Calculated properties

compound & space group & measured & theory & result \\
\hline
triclinic C$_{15}$H$_{12}$BrFN$_2$O$_4$ & P1, no. 1 & - & r2SCAN+rVV10 & gap slope with pressure -96.7 meV/GPa; computed gap slope with log volume 1.23 eV; computed least direct gap slope with log volume 0.90 eV; hydrostatic bulk modulus 12.8 GPa \\
tetragonal Br1 N1 Th1 & P4/nmm, no. 129 & - & r2SCAN+rVV10 & gap slope with pressure -68.4 meV/GPa; computed gap slope with log volume 2.91 eV; computed least direct gap slope with log volume 3.87 eV; hydrostatic bulk modulus 42.6 GPa \\
orthorhombic Ir1 La1 O3 & Pnma, no. 62 & - & r2SCAN meta-GGA & gap slope with pressure 10.4 meV/GPa; computed gap slope with log volume -2.08 eV; computed least direct gap slope with log volume -2.08 eV; hydrostatic bulk modulus 200 GPa \\
monoclinic Ba3 O1 Sb4 & P2$_1$/c, no. 14 & - & r2SCAN+rVV10 & gap slope with pressure -8.3 meV/GPa; computed gap slope with log volume 0.24 eV; computed least direct gap slope with log volume 0.77 eV; hydrostatic bulk modulus 29.4 GPa \\
monoclinic In2 S3 Te1 Zn1 & P2/m, no. 10 & - & r2SCAN+rVV10 & gap slope with pressure 25.4 meV/GPa; computed gap slope with log volume -0.85 eV; computed least direct gap slope with log volume -0.84 eV; hydrostatic bulk modulus 33.7 GPa \\
orthorhombic B1 Cs1 Na2 O3 & Pmmn, no. 59 & - & r2SCAN meta-GGA & gap slope with pressure 135 meV/GPa; computed gap slope with log volume -7.26 eV; computed least direct gap slope with log volume -6.84 eV; hydrostatic bulk modulus 53.6 GPa \\
monoclinic As1 Ba6 S2 Se3 & C2/m, no. 12 & - & r2SCAN+rVV10 & gap slope with pressure -11.4 meV/GPa; computed gap slope with log volume 0.46 eV; computed least direct gap slope with log volume 0.45 eV; log moment slope with log volume 0.12; hydrostatic bulk modulus 40.6 GPa \\
Cu2HgSiSe4 & I-42m & - & r2SCAN meta-GGA & gap slope with pressure 37.7 meV/GPa; computed gap slope with log volume -2.51 eV; computed least direct gap slope with log volume -2.51 eV; hydrostatic bulk modulus 66.6 GPa \\
ZnSnF6 & R-3 & - & r2SCAN meta-GGA & gap slope with pressure 24.1 meV/GPa; computed gap slope with log volume -0.53 eV; computed least direct gap slope with log volume -0.53 eV; hydrostatic bulk modulus 21.9 GPa \\
orthorhombic O3 W1 & Pnma, no. 62 & O3 W1 (P21/c): bulk modulus 27 GPa & r2SCAN meta-GGA & gap slope with pressure 164 meV/GPa; computed gap slope with log volume -7.27 eV; computed least direct gap slope with log volume -7.63 eV; hydrostatic bulk modulus 44.4 GPa \\
BaRh2F12 & P-1 & - & r2SCAN+rVV10 & gap slope with pressure -21.7 meV/GPa; computed gap slope with log volume 0.62 eV; computed least direct gap slope with log volume 0.71 eV; log moment slope with log volume 0.04; hydrostatic bulk modulus 28.5 GPa \\
SrAl2SiO3N2 & P212121 & - & r2SCAN meta-GGA & gap slope with pressure 78.1 meV/GPa; computed gap slope with log volume -9.68 eV; computed least direct gap slope with log volume -9.68 eV; hydrostatic bulk modulus 124 GPa \\
BiCuOS & P4/nmm & - & r2SCAN meta-GGA & gap slope with pressure 45.9 meV/GPa; computed gap slope with log volume -4.30 eV; computed least direct gap slope with log volume -5.62 eV; hydrostatic bulk modulus 93.5 GPa \\
SiSe2 & P21/c & - & r2SCAN+rVV10 & gap slope with pressure -134 meV/GPa; computed gap slope with log volume 2.12 eV; computed least direct gap slope with log volume 2.06 eV; hydrostatic bulk modulus 15.9 GPa \\
monoclinic Ni1 S4 Zr2 & Cm, no. 8 & - & r2SCAN meta-GGA & gap slope with pressure -16.3 meV/GPa; computed gap slope with log volume 1.24 eV; computed least direct gap slope with log volume 1.24 eV; hydrostatic bulk modulus 76.5 GPa \\
monoclinic Ba1 O8 Te3 & C2/c, no. 15 & - & r2SCAN meta-GGA & gap slope with pressure -35.4 meV/GPa; computed gap slope with log volume 1.24 eV; computed least direct gap slope with log volume 1.33 eV; hydrostatic bulk modulus 35.0 GPa \\
tetragonal Bi2 Ni4 Sb2 Zr3 & I$\bar{4}$2m, no. 121 & - & r2SCAN meta-GGA & gap slope with pressure -1.5 meV/GPa; computed gap slope with log volume 0.17 eV; computed least direct gap slope with log volume -0.13 eV; hydrostatic bulk modulus 111 GPa \\
cubic Ir1 Y1 Zn4 & F$\bar{4}$3m, no. 216 & - & r2SCAN meta-GGA & gap slope with pressure 14.8 meV/GPa; computed gap slope with log volume -1.97 eV; computed least direct gap slope with log volume -1.01 eV; hydrostatic bulk modulus 133 GPa \\
tetragonal Ba1 S2 Sr1 & P4/nmm, no. 129 & - & r2SCAN+rVV10 & gap slope with pressure -38.2 meV/GPa; computed gap slope with log volume 1.90 eV; computed least direct gap slope with log volume 1.90 eV; hydrostatic bulk modulus 49.6 GPa \\
rhombohedral Au1 F6 Mg1 & R$\bar{3}$, no. 148 & - & r2SCAN meta-GGA & gap slope with pressure -10.1 meV/GPa; computed gap slope with log volume 0.32 eV; computed least direct gap slope with log volume 0.84 eV; log moment slope with log volume 0.00; hydrostatic bulk modulus 31.7 GPa \\
orthorhombic Ag1 O3 Te1 Tl1 & Iba2, no. 45 & - & r2SCAN+rVV10 & gap slope with pressure -49.5 meV/GPa; computed gap slope with log volume 1.58 eV; computed least direct gap slope with log volume 1.51 eV; hydrostatic bulk modulus 32.0 GPa \\
triclinic Cl6 Gd3 N1 & P$\bar{1}$, no. 2 & - & r2SCAN meta-GGA & gap slope with pressure 17.4 meV/GPa; computed gap slope with log volume -0.58 eV; computed least direct gap slope with log volume -0.62 eV; log moment slope with log volume 0.01; hydrostatic bulk modulus 33.6 GPa \\
monoclinic K2 La1 P2 S7 & P2$_1$/c, no. 14 & - & r2SCAN+rVV10 & gap slope with pressure -49.1 meV/GPa; computed gap slope with log volume 1.08 eV; computed least direct gap slope with log volume 1.09 eV; hydrostatic bulk modulus 22.0 GPa \\
MgSb2S4 & C2/m & - & r2SCAN+rVV10 & gap slope with pressure -145 meV/GPa; computed gap slope with log volume 3.52 eV; computed least direct gap slope with log volume 1.29 eV; hydrostatic bulk modulus 24.3 GPa \\
tetragonal Bi1 F11 Pd2 & I4/mcm, no. 140 & - & r2SCAN meta-GGA & gap slope with pressure 10.0 meV/GPa; computed gap slope with log volume -0.85 eV; computed least direct gap slope with log volume -1.36 eV; hydrostatic bulk modulus 85.4 GPa \\
C18H42N4O4 & P-1 & - & r2SCAN+rVV10 & gap slope with pressure 4.2 meV/GPa; computed gap slope with log volume -0.06 eV; computed least direct gap slope with log volume -0.06 eV; hydrostatic bulk modulus 13.5 GPa \\
triclinic Bi2 F12 Zn1 & P$\bar{1}$, no. 2 & - & r2SCAN+rVV10 & gap slope with pressure -57.7 meV/GPa; computed gap slope with log volume 1.63 eV; computed least direct gap slope with log volume 1.62 eV; hydrostatic bulk modulus 28.2 GPa \\
rhombohedral F6 Ni1 Si1 & R$\bar{3}$, no. 148 & - & r2SCAN+U & gap slope with pressure 41.2 meV/GPa; computed gap slope with log volume -1.65 eV; computed least direct gap slope with log volume -1.65 eV; log moment slope with log volume -0.01; hydrostatic bulk modulus 40.0 GPa \\
CrSeS & P63mc & - & r2SCAN+rVV10 & gap slope with pressure -82.2 meV/GPa; computed gap slope with log volume 2.57 eV; computed least direct gap slope with log volume 0.61 eV; log moment slope with log volume 0.68; hydrostatic bulk modulus 31.3 GPa \\
monoclinic Cu4 O5 Pt1 & P2/m, no. 10 & - & r2SCAN meta-GGA & gap slope with pressure 0.5 meV/GPa; computed gap slope with log volume -0.08 eV; computed least direct gap slope with log volume -0.43 eV; log moment slope with log volume 0.11; hydrostatic bulk modulus 166 GPa \\
Al2Se5 & C2/m & - & r2SCAN+rVV10 & gap slope with pressure 2.7 meV/GPa; computed gap slope with log volume -0.05 eV; computed least direct gap slope with log volume -0.33 eV; hydrostatic bulk modulus 19.6 GPa \\
tetragonal Ag1 As3 Mg4 O12 & I$\bar{4}$2d, no. 122 & - & r2SCAN meta-GGA & gap slope with pressure 15.4 meV/GPa; computed gap slope with log volume -1.92 eV; computed least direct gap slope with log volume -2.95 eV; hydrostatic bulk modulus 125 GPa \\